First-principles data

| compound | space group | method | result |
|---|---|---|---|
| Al₂LiCsTe₂Se₂ | C2/m, No. 12 | r2SCAN+rVV10 | magnetic moment 0.0 μ_B/atom |
| TiMg₆O₈(001) | C2, No. 5 | r2SCAN | surface formation energy 1.6 J/m^2 |
| Rb₄Nb₄SbO₂₄B₇ | P1, No. 1 | r2SCAN | compression modulus 34 GPa |
| In₅Te(112̄) | Cm, No. 8 | r2SCAN | surface formation energy 0.3 J/m^2 |